[DFT (LDA)] 1T-SnSSe: c44 = 16.59 GPa, Poisson's ratio νH in the Hill approximation = 0.283